First-principles data

WMoO6 in P4/nmm (+1.5% biaxial strain in the (001) plane) was studied in PBEsol, where its unit cell dimension a equals 5.382 Å, its unit-cell edge length c equals 7.839 Å, its crystal density equals 5.497 g/cm^3, its average nearest-neighbor distance ⟨d$_{NN}$⟩ equals 1.831 Å, its shortest O nearest-neighbour distance equals 1.740 Å and its longest O bond length in the first coordination shell equals 1.922 Å.